| crystal | symmetry | system | functional | remark | result | experiment |
|---|---|---|---|---|---|---|
| Ag-Cu-In compound Ag2CuIn4 | C2/m, No. 12 | (001) surface plane, 5.4 Å film | DFT (r2SCAN) | - | E_surf 0.7 J m⁻² | - |
| CsIBr2 (cesium dibromoiodate(I)) | R-3m, No. 166 | (11-20) surface plane, 12.8 Å film | vdW-DF3-opt1 | - | E_vac − E_CBM 4.3 eV | - |
| ordered Ta2Te2.5Se0.5 | Pm, No. 6 | - | SOGGA | - | density of states N(E) averaged over approximately EF ± 0.4 eV 0.426 states/eV per atom | - |
| Sc-Au-Cu compound Sc3Au2Cu | P4/mmm, No. 123 | (101) surface plane, 9.4 Å film | r2SCAN+SOC | - | work function φ 3.6 eV | - |
| Zr-Ir-Ga compound ZrIrGa5 | P4/mmm, No. 123 | vanadium substituting for Zr, 1 in 4 | DFT (r2SCAN) | - | density of states N(E) averaged over approximately EF ± 0.4 eV 0.378 states/eV per atom; spin polarisation in the vicinity of the Fermi level 11.76 %; M_tot per cell 2.398 Bohr magnetons; max. atomic spin moment ms 2.035 Bohr magnetons | - |
| Ta-Nb-Mo compound TaNb2Mo3 | P4/mmm, No. 123 | - | SevenNet-0 (machine-learned potential) | - | frequency of the lowest Γ-point optical mode (negative values denote imaginary frequencies) 70.19 cm-1 | - |
| Si7C | Pm, No. 6 | Mg_Si defect (site 2 of 7), 1 in 28 | r2SCAN+SOC | - | density of states N(E) averaged over approximately EF ± 0.4 eV 0.116 states/eV per atom | - |
| HfZrCTe | P6_3mc, No. 186 | - | HISS | - | density of states N(E) averaged over approximately EF ± 0.4 eV 0.207 states/eV per atom | - |
| BaCu2P2 | P4/nmm | (100) surface, 6.3 Å film | hybrid DFT (HSE06) | - | work function φ 3.9 eV | - |
| ordered Mo0.5W0.5Ti2Al3 | Cm, No. 8 | - | DFT (r2SCAN) | - | atomic volume 16 Å³ per atom | - |
| ordered Mg0.25Hg0.5Zn0.25Te(11-20) surface | R3m, No. 160 | 6.8 Å film | r2SCAN+D4 | doubtful: it includes the strain energy of another functional's geometry | E_surf 0.3 J m⁻² | - |
| Ba5LaO6 | C2/m | neutral Ba vacancy (site 3 of 3), 36-atom cell | vdW-DF-cx | - | density of states N(E) averaged over approximately EF ± 0.4 eV 0.111 states/eV per atom | - |
| Pt-Zn-In compound PtZnIn | - | film, in (110) orientation,, about 11 Å thick, with Ga for the outermost In | HISS | doubtful: the k-mesh, or the interpolation on it, may be too coarse | work function φ 4.4 eV | - |
| zinc blende cadmium(II) sulfide | - | Lu_Cd defect, 1 in 16 | DFT (r2SCAN) | - | calculated largest spacing between adjacent energy levels near the Fermi level 1.656 eV; calculated ε(lowest unoccupied) − ε(highest occupied) 0.000 eV | undoped CdS (sphalerite, F-43m): band gap = 2.42 eV (298 K) |
| Ag4Au4Sn | Imm2 | - | PBEsol+D3(BJ) | doubtful: it includes the strain energy of another functional's geometry | enthalpy of mixing ΔH_mix from the I4/mmm end members Au8Sn and Ag8Sn -43.24 meV per atom | - |
| ordered In0.5Al2.5N2P | Cm, No. 8 | neutral O_i defect, 36-atom cell | DFT (PBEsol) | - | largest displacement of a host atom 0.918 angstrom | - |
| La2Ni4AuSb3 (lanthanum nickel gold antimonide) | P-4m2, No. 115 | - | r2SCAN-L | - | calculated electronic band gap 0.0 eV | - |
| Ta-Zn-Al compound Ta2Zn3Al3 | Pmmm, No. 47 | neutral Al_Ta defect, 32-atom cell, from the pure elements | r2SCAN+rVV10 | doubtful: it includes the strain energy of another functional's geometry | defect formation enthalpy ΔHf 1.6 eV | - |
| CaRhIrSn2 | P4/nmm | (100) surface, 8.8 Å film | vdW-DF3-opt1 | doubtful: it includes the strain energy of another functional's geometry | E_surf 1.1 J m⁻² | - |
| Nb-Cr-Mn compound Nb5CrMn4 | P4/mmm, No. 123 | (110) surface plane, 6.4 Å film | HSE12 | - | calculated electronic band gap 0.0 eV | - |
| ordered In0.5Al0.5P0.5Sb0.5 | P3m1, No. 156 | - | DFT (r2SCAN) | - | formation energy per atom -0.3 eV per atom | - |
| Ca2LaAg2Ge2 (calcium lanthanum silver germanide) | - | film, in (11-20) orientation,, about 11 Å thick (on the ordered crystal's own axes), with Li for the outermost Ag | HSEsol | - | work function φ 2.9 eV | - |
| Co7NiSiGe3 | Pm, No. 6 | - | DFT (r2SCAN) | - | unit-cell parameter a 4.959 angstrom; unit cell dimension b 3.792 angstrom; unit-cell edge length c 7.119 angstrom | - |
| TaMoIr2 | P4/mmm | - | DFT (PBEsol) | - | density of states N(E) averaged over approximately EF ± 0.4 eV 0.767 states/eV per atom | - |
| TaNb2WS8 | Pmm2 | Br substituting for S (next to 1 Nb and 2 Ta), 1 in 16 | HISS+SOC | - | density of states N(E) averaged over approximately EF ± 0.4 eV 0.283 states/eV per atom | - |
| WTiO4 (tungsten titanium oxide) | P2_12_12, No. 18 | (100) surface plane, 7.0 Å film | DFT (r2SCAN) | - | calculated electronic band gap 0.0 eV | - |
| Zr-Cu compound ZrCu3 | C2/m, No. 12 | neutral Cu_Zr defect (20-fold site), 36-atom cell | DFT (PBEsol) | - | density of states N(E) averaged over approximately EF ± 0.4 eV 0.806 states/eV per atom | - |
| MoOCl3 (molybdenum trichloride oxide) | C2, No. 5 | neutral Vac_Cl defect (site 1 of 3), 30-atom cell | BEEF-vdW | - | calculated largest spacing between adjacent energy levels near the Fermi level 1.156 eV; calculated ε(lowest unoccupied) − ε(highest occupied) 0.000 eV | - |
| W-Mo compound W4Mo3 | R3m, No. 160 | (11-20) surface plane, 11.1 Å film | hybrid DFT (HSE06) | doubtful: it includes the strain energy of another functional's geometry | E_surf 3.6 J m⁻² | - |
| InGaAlP3 (indium gallium aluminum phosphide) | Cc, No. 9 | (010) surface plane, 5.9 Å film | DFT-LDA | doubtful: it includes the strain energy of another functional's geometry | E_surf 1.0 J m⁻² | - |
| NbS2 (niobium(IV) sulfide) | P-6m2, No. 187 | two-dimensional (2D) nanosheet, 3 layers | r2SCAN+rVV10 | - | calculated electronic band gap 0.0 eV | bulk NbS2 (phase not stated): band gap = 0 eV (a metal, no gap) |
| BiRhBr6 (bismuth rhodium bromide) | C2, No. 5 | two-dimensional (2D) nanosheet, 3 layers | HSE06+D3 | - | calculated electronic band gap 2.5 eV | - |